DFT results

[r2SCAN] OsAl [Pm-3m, #221], point defect Fe(Al): Fe Bader charge = 0.62 e, μ(Fe) = 2.58 μ_B, relaxation volume ΔV_rel = -1.3 Å³, d_min(Fe-Os) = 2.56 Å, d_min(Fe-Al) = 3.01 Å
[r²SCAN+rVV10] one Fe atom on a free-standing 1H-MoSe2 sheet with a MoSe3 vacancy complex cut from the top side, three Se neighbours of the missing Mo being absent, where it lands from above: net Bader charge of Fe = 0.59 e, Hirshfeld magnetic moment of Fe = 2.71 μ_B, net spin magnetization = 2 μ_B, shortest Fe–Se interatomic distance = 2.39 Å, shortest Fe–Mo interatomic distance = 2.59 Å